With r²SCAN, we obtain for orthorhombic zirconium germanide Zr2Ge3 (space group No. 71) a ΔHf of -0.66 eV/atom.
Calculations on stannite Cu2HgGeTe4 (space group No. 121) with HSE yield a ΔHf of -0.23 eV/atom.
Calculations on tetragonal cadmium gallium tin arsenide CdGa2SnAs4 (space group No. 82) with r2SCAN+rVV10 yield a ΔHf of -0.29 eV/atom.
Calculations on L12 trinickel aluminide with r²SCAN yield a ΔHf of -0.42 eV/atom. Measurements on Ni3Al (Pm-3m) find a formation enthalpy of -153 kJ/mol (298 K, Knudsen effusion mass spectrometry).
Calculations on Ba7SrTa32O88 (space group P312) with r²SCAN yield a ΔHf of -3.19 eV/atom.
Calculations on monoclinic strontium titanium oxide Sr2Ti3O8 (space group No. 12) with r²SCAN yield a ΔHf of -3.38 eV/atom.
Calculations on triclinic indium niobium selenide In17NbSe27 (space group No. 1) with r²SCAN yield a ΔHf of -0.67 eV/atom.
With r²SCAN, we obtain for orthorhombic CdInPS (space group No. 24) a ΔHf of -0.54 eV/atom.
Calculations on triclinic barium beryllium iridium oxide Ba5BeIr4O18 (space group No. 1) with r²SCAN yield a ΔHf of -1.78 eV/atom.
With GGA-PBEsol, we obtain for 6H-CaAlSi a ΔHf of -0.40 eV/atom.
With r²SCAN, we obtain for tetragonal intermetallic AcAu2Cd4 (space group No. 139) a ΔHf of -0.28 eV/atom.
With r²SCAN, we obtain for orthorhombic intermetallic NaAuPb2 (space group No. 63) a ΔHf of -0.26 eV/atom.
With r²SCAN, we obtain for monoclinic scandium orthovanadate (space group No. 3) (non-spin-polarized) a ΔHf of -3.03 eV/atom.
Calculations on monoclinic ytterbium hafnium zirconium nitride YbHf2Zr2N4 (space group No. 12) with r²SCAN yield a ΔHf of -1.73 eV/atom.
With r²SCAN, we obtain for Sr24Hf3MoO32 (space group P4/mmm) a ΔHf of -3.08 eV/atom.
Calculations on cubic intermetallic Ta7W8Zn (space group No. 215) (non-spin-polarized) with r²SCAN yield a ΔHf of 0.00 eV/atom.